{"compound": "alpha-quartz SiO₂", "system": "F interstitial next to As on the Si site, charge -1, spin 1/2, about C1 symmetry, nucleus: O with 2 Si at 1.61 to 1.63 Å, 4.24 Å from the atom with the most spin", "method": "PBEsol on HSE06 geometries", "remark": "this charge is never the stable one", "¹⁷O A_iso [MHz]": -4.92, "¹⁷O dipolar hyperfine coupling T (A∥ = a_iso + 2T) [MHz]": -2.40, "nuclear quadrupole coupling constant of ¹⁷O [MHz]": -4.45, "Voronoi atomic spin population ρ [electrons]": 0.014}
{"compound": "monoclinic HfO₂", "system": "C on the O site, charge +3, spin 1/2, on the O site with 3 Hf at a mean 2.08 Å, about C1 symmetry, nucleus: O with 1 C at 1.38 Å and 2 Hf at 2.20 Å, 1.38 Å from the atom with the most spin", "method": "r2SCAN on HSE06 geometries", "remark": "in a test radical the isotropic part was over 25% off the all-electron value", "¹⁷O A_iso [MHz]": -20.7, "¹⁷O dipolar hyperfine coupling T (A∥ = a_iso + 2T) [MHz]": -18.0}